- decomposition IrH(PF$_3$)* → Ir(PF$_3$)* + H* over Si-terminated IrSi(011), indexed with b < a < c: r2SCAN+rVV10//rev-vdW-DF2 (remark: the same calculation in rev-vdW-DF2 missed its lab check) intrinsic activation energy of the surface step, from the adsorbed reactant 0.89 eV
- gas-phase dissociative electron attachment e⁻ + GeCl(NMe2)2 → Ge(NMe2)2 + Cl⁻: B2GP-PLYP-D3(BJ)//ωB97X-D3(BJ) (remark: not checked against measurements) thermochemical threshold E$_{th}$(0 K) -1.31 eV
- gas-phase dissociative electron attachment e⁻ + Nb(NtBu)H2 → NbH2 + NtBu⁻: r2SCAN-D4//ωB97X-D3(BJ) (remark: not checked against measurements) thermochemical threshold E$_{th}$(0 K) 5.26 eV
- monoclinic (P21/c) Hf0.5Zr0.5O2 with Sb on 12.5% of the cation sites and compensating vacancies on 3.12% of the O sites, stress-free, one quasi-random Hf14Zr14Sb4O62 cell: r2SCAN+rVV10 average dynamical charge of Sb, Born (transverse) 4.22 e, average dynamical charge of Hf, Born (transverse) 5.23 e, average dynamical charge of Zr, Born (transverse) 5.35 e, average dynamical charge of O, Born (transverse) -2.66 e
- gas-phase formation of SiH$_2$ClN(CH$_3$)$_2$ and SiHCl$_3$ from SiH$_3$N(CH$_3$)$_2$ and SiCl$_4$ via ligand exchange: transition-state theory with Eckart tunneling on PBE0-D3(BJ)//ωB97X-D3(BJ) (remark: not checked against measurements) log₁₀ of the rate coefficient in cm³ molecule⁻¹ s⁻¹ at 100 °C in the high-pressure limit -32.7, log₁₀ of the rate coefficient in cm³ molecule⁻¹ s⁻¹ at 200 °C in the high-pressure limit -29.0, log₁₀ of the rate coefficient in cm³ molecule⁻¹ s⁻¹ at 300 °C in the high-pressure limit -26.6, log₁₀ of the rate coefficient in cm³ molecule⁻¹ s⁻¹ at 400 °C in the high-pressure limit -24.9
- alpha-Al$_2$O$_3$ in No. 167, Ag$_{Al}$, defect charge -2, Ag in a relaxed off-site position, scattering by free carriers excluded, 1e20 defects per cm³: HSE06 (partly with r2SCAN force constants) + T-matrix and Boltzmann transport (remark: the same calculation in r2SCAN missed its lab check on dopants that give free carriers; the defect's scattering is probably a little low; may not be converged in the phonon mesh) lattice thermal conductivity perpendicular to the c axis at 300 K 24.4 W/mK, lattice thermal conductivity along the c axis at 300 K 25.5 W/mK
- AlN(10$\bar{1}$0) with NH$_2$ and H coadsorbed one per site on all first-layer Al and N atoms respectively, band of the rock of CH3 bonded to N (mixed with the rock of CH3 bonded to C; the 2nd highest in wavenumber of 3 such; 5 modes per cell) at the reacting site after the step N-H* + Hf(NEtMe)4 → N-Hf(NEtMe)3* + HNEtMe, cell covering 0.9 square nanometres: DFT (PBEsol) (remark: not checked against measurements; the product may have lower forms) IR band intensity per simulation cell (electric field along the surface normal) 7.6 km/mol
- pristine W(100), one impact of a neutral 15 eV He atom, 0° off-normal, 0 K slab, initial line of flight 1.21 and 1.58 Å from two W atoms of the top layer, depth z positive into the slab from the outermost host atom: r2SCAN molecular dynamics (remark: one trajectory, not a mean) ΔE$_{pot}$ at 94.7 fs 2.56 eV